DFT-HSE06 predicts that the (100) facet of RbK₂PtO₄ [I4̄m2] (12.7 Å thick film) has a density of states within about 0.2 eV of the Fermi level of 0.570 states/eV per atom. DFT (LDA) predicts that V$_{3}$GaC [Cmcm] (remark: doubtful: it includes the strain energy of another functional's geometry) has a formation energy of -0.47 eV/atom. DFT-HSE06 gives a neutral Se vacancy defect in BaYAgS$_{2}$Se [Cmcm] (36-atom cell, from the pure elements) (remark: doubtful: it includes the strain energy of another functional's geometry) a formation energy of 2.59 eV. DFT-HSE06 predicts that a slab model of the (101) surface of Ti$_{5}$Sb$_{3}$ (about 7 Å thick, with Hf for the outermost Ti) has a computed band gap of 0.00 eV.